With r2SCAN meta-GGA, we obtain for Cu substituting for Co at the coincidence interface of B20 CoSi(001) with Ta-terminated WC-type TaN(0001) (substituting for Co 0.9 Å from the interface plane, one solute atom per 1.54 nm², matched at 8:21 surface cells, rotated by 0°, TaN strained by -0.5% and -1.5%) (remark: not checked against measurements; an idealized interface, with no sites tried inside the TaN; r2SCAN probably overstates its magnetism; the host has moments that may be an artifact; the interface was relaxed in a higher electronic state) a ΔE_seg from a substitutional site in bulk CoSi (negative = attractive) of -0.18 eV. With r2SCAN meta-GGA, we obtain for P substituting for Si at the coincidence interface of B20 CoSi(001) with N-terminated TiN(111) (substituting on the most open Si site, one solute atom per 1.15 nm², matched at 6:15 surface cells, rotated by 0°, TiN strained by 1.5% and -2.4%) (remark: not checked against measurements; an idealized interface, with no sites tried inside the TiN; r2SCAN probably overstates its magnetism; may not be fully relaxed; the host has moments that may be an artifact; the interface was relaxed in a higher electronic state) a ΔE_seg from a substitutional site in bulk CoSi (negative = attractive) of -0.23 eV. With r2SCAN meta-GGA, we obtain for Al on the Co site at the coincidence interface between B20 CoSi(001) and O-terminated α-quartz SiO₂(0001) (one solute atom per 1.54 nm², matched at 8:7 surface cells, rotated by 0°, SiO2 strained by 2.9% and 1.8%) (remark: not checked against measurements; an idealized interface, with no sites tried inside the SiO2; the partner has distorted; r2SCAN probably overstates its magnetism; the host has moments that may be an artifact; the interface was relaxed in a higher electronic state) a solute binding energy at the most stable site relative to a substitutional site in bulk CoSi, negative if bound of -2.18 eV.